DFT results

Calculations on gaseous Sc(CH3O)3 with ωB97X-D3(BJ) yield a dipole moment μ of 0.02 D.